Computed values

[DFT (PBE)] Al4P3As [Cm, #8]: bulk modulus = 79 GPa
[DFT (PBEsol)] NaSb2 [Fd-3m], on the lattice of NaBi2: bulk modulus = 24 GPa
[MACE-MPA-0 (machine-learned potential)] Sn2GeSiO8 [P2/m]: bulk modulus = 204 GPa
[PET-OMat-S (machine-learned potential)] Si8C5Ge3 [Cm, #8]: bulk modulus = 128 GPa
[PET-OMat-S (machine-learned potential)] ScBi2AlO6 [R3]: bulk modulus = 112 GPa
[DFT (PBE)] NiAl2 [Immm, #71]: bulk modulus = 124 GPa
[MACE-MPA-0 (machine-learned potential)] HfWO4 [Pc]: bulk modulus = 186 GPa
[SevenNet-l3i5 (machine-learned potential)] tetragonal La2CoO4 [I4/mmm, #139]: bulk modulus = 123 GPa
[PET-OMat-S (machine-learned potential)] HfTi3Si3Ge [Pm]: bulk modulus = 142 GPa
[SevenNet-0 (machine-learned potential)] La2RuAlO6 [Fm-3m, #225]: bulk modulus = 197 GPa
[MACE-MPA-0 (machine-learned potential)] AuCr2GaO4 [C2/m] (remark: not the ground state): bulk modulus = 105 GPa
[PET-OMat-S+D3(BJ) (machine-learned potential)] Al4B3P7 [Cm, #8]: bulk modulus = 111 GPa